Computed values

bixbyite Y<sub>2</sub>O<sub>3</sub>(111) fluorinated to 3.1 bridge-bonded F atoms nm⁻², surface Y atom (bonded to 5 O and F, and to O of the adsorbate; 1.2 Å below the adsorbate-free surface's top heavy atom) beside reacted MoO2Cl2 (split into ClMoO2 (on O and Y) and Cl (on Y)), surface coverage 0.52 nm⁻²
functional: r²SCAN ΔSCF on r²SCAN+rVV10 geometries
remark: its lab check passed, but had no case like this; its calibration, in a metal, may not carry over; other products may be lower; less sure for a transition metal in a compound
Y 3d5/2 core ionization energy (relative to the vacuum level of the surface with no adsorbate, calibrated using one experimental peak): 161.64 eV